{"formula": "TiSi₃C₄", "sg": "Cm, no. 8", "xc": "r²SCAN", "mean distance from the Ti site to its 2 nearest neighbours [Å]": 2.252}